DFT results

- Be3Ti7N9 (space group R3m): PBE formation energy from the elements -1.5 eV/atom